Simulation summary

MgTe$_{4}$Zn$_{3}$ in I$\bar{4}$2m, #121, (102) surface plane | DFT-r2SCAN | ΔE$_{ads}$ of undissociated H$_{2}$ at the r²SCAN level -0.09 eV
Gd3GaO in Pm-3m, (100) surface | DFT-r2SCAN | ΔE$_{ads}$ of undissociated H$_{2}$ at the r²SCAN level -0.27 eV
anti-Th3P4-type Bi$_{3}$Gd$_{4}$, (211) surface plane | DFT-r2SCAN | ΔE$_{ads}$ of undissociated H$_{2}$ at the r²SCAN level -0.23 eV
CrO$_{3}$Y in Pnma, #62, (121) surface plane | DFT-r2SCAN | ΔE$_{ads}$ of undissociated H$_{2}$ at the r²SCAN level -0.23 eV
CaMg$_{2}$Sb$_{2}$ in P$\bar{3}$m1, #164, (10$\bar{1}$1) surface plane | DFT-r2SCAN | ΔE$_{ads}$ of undissociated H$_{2}$ at the r²SCAN level -0.09 eV
AlGd$_{3}$O in Pm$\bar{3}$m, #221, (100) surface plane | DFT-r2SCAN | ΔE$_{ads}$ of undissociated H$_{2}$ at the r²SCAN level -0.26 eV
Co$_{2}$CuS$_{4}$ in Fd$\bar{3}$m, #227, (100) surface plane | DFT-r2SCAN | ΔE$_{ads}$ of undissociated H$_{2}$ at the r²SCAN level -0.22 eV
As$_{3}$Be$_{2}$PSi$_{2}$ in C2, #5, (30$\bar{1}$) surface plane | DFT-r2SCAN | ΔE$_{ads}$ of undissociated H$_{2}$ at the r²SCAN level -0.07 eV
O$_{4}$Pd$_{2}$Y in I4$_{1}$/a, #88, (211) surface plane | DFT-r2SCAN | ΔE$_{ads}$ of undissociated H$_{2}$ at the r²SCAN level -0.75 eV
Cu$_{2}$SSiTe$_{3}$Zn in Cm, #8, (010) surface plane | DFT-r2SCAN | ΔE$_{ads}$ of undissociated H$_{2}$ at the r²SCAN level -0.08 eV
YCu4Si2 in Cmmm, (010) surface | DFT-r2SCAN | ΔE$_{ads}$ of undissociated H$_{2}$ at the r²SCAN level -0.20 eV
AgBi$_{5}$Nb$_{4}$O$_{18}$ in Cm, #8, (150) surface plane | DFT-r2SCAN | ΔE$_{ads}$ of undissociated H$_{2}$ at the r²SCAN level -0.17 eV
Sc3TiO6 in R-3, (0001) surface | DFT-r2SCAN | ΔE$_{ads}$ of undissociated H$_{2}$ at the r²SCAN level -0.15 eV
Ba$_{5}$La$_{3}$Te$_{8}$ in R$\bar{3}$m, #166, (01$\bar{1}$2) surface plane | DFT-r2SCAN | ΔE$_{ads}$ of undissociated H$_{2}$ at the r²SCAN level -0.12 eV
Mn2Fe21B6 in Fm-3m, (111) surface | DFT-r2SCAN | ΔE$_{ads}$ of undissociated H$_{2}$ at the r²SCAN level -0.34 eV
CHf$_{4}$N$_{3}$ in R$\bar{3}$m, #166, (01$\bar{1}$8) surface plane | DFT-r2SCAN | ΔE$_{ads}$ of undissociated H$_{2}$ at the r²SCAN level -0.13 eV
Y3GaO in Cmcm, (010) surface | DFT-r2SCAN | ΔE$_{ads}$ of undissociated H$_{2}$ at the r²SCAN level -0.26 eV
K2Hf3Se6 in C2/m, (10-1) surface | DFT-r2SCAN | ΔE$_{ads}$ of undissociated H$_{2}$ at the r²SCAN level -0.09 eV
BaCu$_{9}$Sn$_{4}$ in I4/mcm, #140, (001) surface plane | DFT-r2SCAN | ΔE$_{ads}$ of undissociated H$_{2}$ at the r²SCAN level -0.06 eV
AlGdO$_{3}$ perovskite in Pnma, #62, (010) surface plane | DFT-r2SCAN | ΔE$_{ads}$ of undissociated H$_{2}$ at the r²SCAN level -0.17 eV
SrCu9Sn4 in I4/mcm, (001) surface | DFT-r2SCAN | ΔE$_{ads}$ of undissociated H$_{2}$ at the r²SCAN level -0.08 eV
As$_{3}$Ga$_{2}$In in Cc, #9, (010) surface plane | DFT-r2SCAN | ΔE$_{ads}$ of undissociated H$_{2}$ at the r²SCAN level -0.05 eV
N$_{3}$Sc$_{2}$Ti in I4/mmm, #139, (001) surface plane | DFT-r2SCAN | ΔE$_{ads}$ of undissociated H$_{2}$ at the r²SCAN level -0.08 eV
Ga8O5(BO4)(BO3)3 in Cm, (010) surface | DFT-r2SCAN | ΔE$_{ads}$ of undissociated H$_{2}$ at the r²SCAN level -0.22 eV